Computed values

formula	space group	case	functional	remark	result
NiVO3	#2	-	r2SCAN+U	-	calculated density 5.33 g/cc; signed distance to the hull of all other phases (positive above) 12 meV per atom
Li2GeS3	#36	-	HSE06 hybrid DFT	-	calculated Eg (direct) 3.75 eV
Ta3Nb3Sn2	#38	-	r2SCAN meta-GGA	-	shear modulus G 58 GPa; modulus of elasticity 156 GPa
LiCuSb	#187	(10-12) surface plane	r2SCAN meta-GGA	-	γ_surf 0.63 J/m2
MgHg3As16	#4	-	r2SCAN meta-GGA	-	heat of formation -0.05 eV per atom
La2Sb2O7	Fd-3m	-	r2SCAN meta-GGA	-	transparency bandwidth above the lowest plasmon energy 0.64 eV; width of the hyperbolic energy window 0.00 eV; CIELAB chroma C*ab 10; CIE 1976 lightness (L*) 47; redness (a*) -6; b* value 8
Cs2NaNi3RhTe6	#166	(0001) surface plane, spin polarisation off	r2SCAN meta-GGA	-	ionization potential 2.28 eV
AgCoPtO4	#74	(110) surface plane, spin polarisation off	r2SCAN meta-GGA	-	ionization potential 5.03 eV
Ge4Si5O18	#5	-	G0W0 with spin-orbit coupling	-	calculated band gap Eg 8.32 eV
Cs4RbTl3Ni8Cr12O48	#146	-	r2SCAN+U	-	shear modulus G 36 GPa; modulus of elasticity 89 GPa
Fe2BiO	#141	-	r2SCAN meta-GGA	-	ratio of the second-largest to the largest principal plasma energy 1; α_sol (flat surface) 41 %; visible light transmittance of a film 10 nm thick 20 %; quasi-static Q_LSPR (−ε1/ε2) at 633 nm 0.05; reflectivity R(λ = 633 nm) 57 %; difference in reflectivity between polarization directions at a wavelength of 633 nm 1 points
LaMnBiO	#129	temperature: 300	r2SCAN meta-GGA	without scattering by spins	lattice thermal conductivity along the most conductive direction at room temperature (BTE, r2SCAN) 5.29 W m-1 K-1; r2SCAN-BTE orientationally averaged lattice thermal conductivity at room temperature in the isotopically pure limit 4.48 W m-1 K-1; lattice contribution to the thermal conductivity along a at room temperature (Boltzmann transport, r2SCAN functional) 5.29 W m-1 K-1; r2SCAN lattice thermal conductivity κL in the b direction at room temperature from the phonon Boltzmann equation 5.29 W m-1 K-1; lattice thermal conductivity along the c axis at room temperature (BTE, r2SCAN) 2.84 W m-1 K-1
XeF2	I4/mmm	-	HSE06 hybrid DFT	-	calculated Eg (direct) 4.30 eV; calculated SOC-corrected band gap 3.93 eV
WTeI	#216	-	r2SCAN+rVV10	-	heat of formation -0.04 eV per atom
CdAu2SnS4	#51	temperature: 300	Boltzmann equation in the hybrid HSE06	-	mean phonon thermal conductivity at room temperature from Boltzmann transport with the HSE06 hybrid functional 2.74 W m-1 K-1; HSE06 lattice thermal conductivity along the least conductive direction at room temperature 2.30 W m-1 K-1; ratio of the largest to the smallest principal lattice thermal conductivity at room temperature calculated with the HSE06 hybrid functional 1.3; HSE06 average phonon linewidth-to-frequency ratio at room temperature 2.8 %; wave-like tunneling fraction of κL at room temperature from the Boltzmann transport equation with HSE06 6.54 %
CuAlTe2	#115	(001) surface plane	r2SCAN meta-GGA	-	γ_surf 0.33 J/m2
Sr2B6O11	#13	-	r2SCAN+rVV10	-	heat of formation -2.77 eV per atom
ZrNb2C3	#164	-	r2SCAN meta-GGA	-	B0 284 GPa
Ga3SiAs3	#146	temperature: 300, bands: hse06, carriers: electrons, doping: 18	strained cells' stresses (r2SCAN)	-	longitudinal elastic modulus (AMSET input) 140 GPa
chalcopyrite CdSiAs2	#122	(103) surface plane	r2SCAN+rVV10	-	γ_surf 0.89 J/m2
zinc-blende GaN	-	-	r2SCAN meta-GGA	-	lattice thermal conductivity along the most conductive direction at room temperature (BTE, r2SCAN) 224.11 W m-1 K-1
BaPt2Be2	#139	-	r2SCAN meta-GGA	-	heat of formation -0.68 eV per atom
SnAs2	#62	-	r2SCAN meta-GGA	-	shear modulus G 20 GPa; modulus of elasticity 49 GPa
Be2Nb2O7	#2	-	r2SCAN meta-GGA	-	calculated band gap Eg 3.03 eV